With ωB97M-V/SMD//B3LYP-D4, we obtain for the aqueous cleavage of the Si-Si bond of SiF2-Si on an edge of a ten-atom cage cut from silicon and capped with H, as on a (100) face (a cluster model of silicon) by F⁻ with NH4⁺ (3 further explicit waters, etchant at 1 mol/L, its parts already together, associative path) (remark: this method missed its lab check) an E_el(TS4, H transfer) − E_el(separated reactants) of -24.6 kJ mol⁻¹ and an E_el(product complex) − E_el(separated reactants) of -178.5 kJ mol⁻¹.